When Pd (Fm-3m) is measured, the shear modulus is 43 GPa (polycrystal, coarse-grained, fully dense), the Young's modulus is 121 GPa, the C11 is 227.1 GPa (fcc, 298 K), the C12 is 176 GPa (fcc, 298 K) and the C44 is 71.73 GPa (fcc, single crystal, 300 K, adiabatic). cubic palladium (Fm-3m, No. 225) was studied in GGA-PBE, where its G_VRH equals 42.19 GPa, its isotropic Young's modulus in the Voigt–Reuss–Hill (VRH) scheme equals 116.8 GPa, its stiffness matrix element C11 equals 199.8 GPa, its stiffness matrix element C12 equals 153.7 GPa, its stiffness matrix element C44 equals 63.18 GPa and its highest zone-center phonon frequency of the computed cell equals 208.9 1/cm. Within MACE-MPA-0 (machine-learned potential), orthorhombic CoIrSi2 (Pmn21, No. 31) (remark: doubtful: it relaxed to a cell whose proportions differ from the given one's by over 8%) is found to have a G_VRH of 89.95 GPa, an isotropic Young's modulus in the Voigt–Reuss–Hill (VRH) scheme of 232.7 GPa, a highest zone-center phonon frequency of the computed cell of 458.1 1/cm and an enthalpy of mixing ΔH_mix from the Pnma end members IrSi and CoSi of 3.332 meV atom⁻¹. Within SevenNet-l3i5 (machine-learned potential), rhombohedral Sc2ZnGeO6 (R3, No. 146) is found to have a G_VRH of 65.73 GPa, an isotropic Young's modulus in the Voigt–Reuss–Hill (VRH) scheme of 165.6 GPa, a stiffness matrix element C11 of 284.2 GPa, a stiffness matrix element C12 of 124.8 GPa, a stiffness matrix element C13 of 55.37 GPa and a stiffness matrix element C33 of 120.2 GPa. monoclinic FeNi2B3 (C2/m, No. 12) was studied in PET-OMat-S (machine-learned potential), where its G_VRH equals 121.4 GPa, its isotropic Young's modulus in the Voigt–Reuss–Hill (VRH) scheme equals 316.0 GPa and its highest zone-center phonon frequency of the computed cell equals 751.2 1/cm. Within MACE-MPA-0 (machine-learned potential), monoclinic TaNbP2 (Cm, No. 8) is found to have a G_VRH of 122.3 GPa, an isotropic Young's modulus in the Voigt–Reuss–Hill (VRH) scheme of 308.0 GPa and a ν_VRH of 0.260. orthorhombic CoPdAs (Pnma, No. 62) was studied in PET-OMat-S (machine-learned potential), where its G_VRH equals 46.84 GPa and its isotropic Young's modulus in the Voigt–Reuss–Hill (VRH) scheme equals 128.3 GPa. luzonite-type InGa3P4 (P-43m, No. 215) was studied in PBEsol+D3, where its G_VRH equals 44.02 GPa, its isotropic Young's modulus in the Voigt–Reuss–Hill (VRH) scheme equals 112.5 GPa, its enthalpy of mixing ΔH_mix from the F-43m end members InP and GaP equals 14.88 meV atom⁻¹, its ν_VRH equals 0.278, its empirically predicted hardness H_V equals 6.647 GPa and its speed of sound (longitudinal, polycrystalline) equals 5.737 km s⁻¹. Within PET-MAD-S 1.6 (machine-learned potential), ZrPtGe2 (Pmn21) is found to have a G_VRH of 33.22 GPa, an isotropic Young's modulus in the Voigt–Reuss–Hill (VRH) scheme of 90.60 GPa, a ν_VRH of 0.364, a speed of sound (longitudinal, polycrystalline) of 3.947 km s⁻¹, a transverse acoustic velocity v_T in polycrystalline form of 1.826 km s⁻¹ and an elastic-constant Debye temperature T_D of 233.8 K. Within PET-OMAD-S (machine-learned potential), monoclinic Ga4Al2SbAs5 (Cm, No. 8) is found to have a G_VRH of 35.55 GPa, an isotropic Young's modulus in the Voigt–Reuss–Hill (VRH) scheme of 89.35 GPa, a highest zone-center phonon frequency of the computed cell of 361.5 1/cm and an enthalpy of mixing ΔH_mix from the Cm end members Ga2AlSb3 and Ga2AlAs3 of 11.84 meV atom⁻¹. Within MACE-MPA-0 (machine-learned potential), trigonal BaSr2Sn3O9 (P-3m1, No. 164) is found to have a G_VRH of 80.02 GPa, an isotropic Young's modulus in the Voigt–Reuss–Hill (VRH) scheme of 200.8 GPa, a highest zone-center phonon frequency of the computed cell of 735.1 1/cm, a ν_VRH of 0.255, a speed of sound (longitudinal, polycrystalline) of 6.183 km s⁻¹ and a transverse acoustic velocity v_T in polycrystalline form of 3.546 km s⁻¹. Within PET-OMat-S (machine-learned potential), cubic PdPt3 (Pm-3m, No. 221) is found to have a G_VRH of 41.69 GPa, an isotropic Young's modulus in the Voigt–Reuss–Hill (VRH) scheme of 117.8 GPa, a highest zone-center phonon frequency of the computed cell of 195.2 1/cm, a mixing enthalpy (reference states: Pd and Pt, both in space group Fm-3m) of -35.19 meV atom⁻¹, a ν_VRH of 0.413 and a speed of sound (longitudinal, polycrystalline) of 3.888 km s⁻¹. monoclinic TiNbAl6 (C2/m, No. 12) was studied in PET-OMAD-S (machine-learned potential), where its G_VRH equals 86.99 GPa, its isotropic Young's modulus in the Voigt–Reuss–Hill (VRH) scheme equals 205.4 GPa, its ν_VRH equals 0.181, its speed of sound (longitudinal, polycrystalline) equals 7.451 km s⁻¹, its transverse acoustic velocity v_T in polycrystalline form equals 4.652 km s⁻¹ and its elastic-constant Debye temperature T_D equals 610.3 K. monoclinic PtNi6 (C2/m, No. 12) was studied in MACE-MPA-0 (machine-learned potential), where its G_VRH equals 89.75 GPa and its isotropic Young's modulus in the Voigt–Reuss–Hill (VRH) scheme equals 236.6 GPa. ZnSiN2 (P3m1) was studied in PET-MAD-S 1.6 (machine-learned potential), where its G_VRH equals 103.9 GPa, its isotropic Young's modulus in the Voigt–Reuss–Hill (VRH) scheme equals 262.3 GPa, its stiffness matrix element C11 equals 335.0 GPa, its stiffness matrix element C12 equals 122.2 GPa, its stiffness matrix element C13 equals 85.27 GPa and its stiffness matrix element C33 equals 403.2 GPa. Measurements on ZrO2 (Fm-3m) find a Young's modulus of 210 GPa (cubic) and a Poisson's ratio of 0.31 (cubic, 298 K). Measurements on ZrO2 (monoclinic, P21/c) find a shear modulus of 96 GPa (polycrystal, 298 K). Measurements on ZrO2 (phase not stated) find a longitudinal speed of sound of 7020 m/s (ceramic, sample density 5.70 g/cm3) and a transverse speed of sound of 3660 m/s (ceramic, sample density 5.70 g/cm3). Within PET-OMAD-S (machine-learned potential), cubic zirconia (Fm-3m, No. 225) is found to have a G_VRH of 112.9 GPa, an isotropic Young's modulus in the Voigt–Reuss–Hill (VRH) scheme of 293.7 GPa, a ν_VRH of 0.300, a speed of sound (longitudinal, polycrystalline) of 7.915 km s⁻¹, a transverse acoustic velocity v_T in polycrystalline form of 4.230 km s⁻¹ and an elastic-constant Debye temperature T_D of 636.3 K. monoclinic HfTiGe2Si2 (C2, No. 5) was studied in PET-OMat-S (machine-learned potential), where its G_VRH equals 84.47 GPa and its isotropic Young's modulus in the Voigt–Reuss–Hill (VRH) scheme equals 205.7 GPa. Within MACE-MPA-0 (machine-learned potential), AuAlO2 (R-3m) is found to have a G_VRH of 72.19 GPa, an isotropic Young's modulus in the Voigt–Reuss–Hill (VRH) scheme of 189.2 GPa, a stiffness matrix element C11 of 271.4 GPa, a stiffness matrix element C12 of 103.7 GPa, a stiffness matrix element C13 of 86.13 GPa and a stiffness matrix element C33 of 419.9 GPa. rhombohedral GaAlPSb (R3m, No. 160) was studied in PET-OMat-S (machine-learned potential), where its G_VRH equals 33.73 GPa, its isotropic Young's modulus in the Voigt–Reuss–Hill (VRH) scheme equals 84.80 GPa, its stiffness matrix element C11 equals 111.2 GPa, its stiffness matrix element C12 equals 34.95 GPa, its stiffness matrix element C13 equals 27.38 GPa and its stiffness matrix element C33 equals 121.4 GPa. triclinic Si3GeN4O2 (P1, No. 1) was studied in GGA-PBEsol, where its G_VRH equals 83.39 GPa, its isotropic Young's modulus in the Voigt–Reuss–Hill (VRH) scheme equals 200.4 GPa and its enthalpy of mixing ΔH_mix from the Cmc21 end members Si2N2O and Ge2N2O equals 1.735 meV atom⁻¹. Within PET-OMAD-S (machine-learned potential), rhombohedral Sn2GeSi (R3m, No. 160) is found to have a G_VRH of 25.26 GPa, an isotropic Young's modulus in the Voigt–Reuss–Hill (VRH) scheme of 65.41 GPa, a stiffness matrix element C11 of 92.07 GPa, a stiffness matrix element C12 of 36.57 GPa, a stiffness matrix element C13 of 30.95 GPa and a stiffness matrix element C33 of 96.97 GPa. rhombohedral In4Si3GeO14 (R-3m, No. 166) was studied in SevenNet-0+D3(BJ) (machine-learned potential), where its G_VRH equals 84.88 GPa, its isotropic Young's modulus in the Voigt–Reuss–Hill (VRH) scheme equals 225.8 GPa, its highest zone-center phonon frequency of the computed cell equals 838.8 1/cm, its ν_VRH equals 0.330, its speed of sound (longitudinal, polycrystalline) equals 7.266 km s⁻¹ and its transverse acoustic velocity v_T in polycrystalline form equals 3.661 km s⁻¹. rhombohedral In3Ga2AsSb4 (R3m, No. 160) was studied in PET-OMAD-S (machine-learned potential), where its G_VRH equals 21.58 GPa, its isotropic Young's modulus in the Voigt–Reuss–Hill (VRH) scheme equals 55.65 GPa, its stiffness matrix element C11 equals 74.49 GPa, its stiffness matrix element C12 equals 28.79 GPa, its stiffness matrix element C13 equals 25.62 GPa and its stiffness matrix element C33 equals 88.26 GPa. tetragonal MnFeNi2 (P4/mmm, No. 123) was studied in MEAM (force field) (remark: doubtful: it relaxed to a cell whose proportions differ from the given one's by over 8%), where its G_VRH equals 66.50 GPa, its isotropic Young's modulus in the Voigt–Reuss–Hill (VRH) scheme equals 176.4 GPa, its stiffness matrix element C11 equals 307.1 GPa, its stiffness matrix element C12 equals 80.38 GPa, its stiffness matrix element C13 equals 116.9 GPa and its stiffness matrix element C33 equals 283.8 GPa. Within PET-MAD-S 1.6 (machine-learned potential), rhombohedral Ca2Si3B (R32, No. 155) is found to have a G_VRH of 37.62 GPa, an isotropic Young's modulus in the Voigt–Reuss–Hill (VRH) scheme of 96.95 GPa, a stiffness matrix element C11 of 139.2 GPa, a stiffness matrix element C12 of 51.03 GPa, a stiffness matrix element C13 of 37.22 GPa and a stiffness matrix element C33 of 158.7 GPa.